bilayer of H-WSTe (S-W-Te from the bottom) on H-WSTe (Te-W-S from the bottom) with its upper layer shifted 7/12 of the cell's long diagonal from AbA AcA stacking, sites lettered from the bottom, anions in capitals, AbA BaB is at 1/3 | r2SCAN+rVV10 (remark: not checked against measurements) | energy measured from that of the AbA BaB registry: 9.90 meV per unit cell | vdW gap d_vdW (atomic plane to atomic plane): 3.099 Å